Computed values

Crystal  Space group  Method  Result
monoclinic Cu2SnF8  #12  r²SCAN+U  theoretical band gap 2.5 eV
monoclinic Rb2Li2PuSe4  #12  r²SCAN+rVV10  average Rb Bader charge 0.80 e; average Li Bader charge 0.87 e; average Pu Bader charge 1.83 e; average Se Bader charge -1.29 e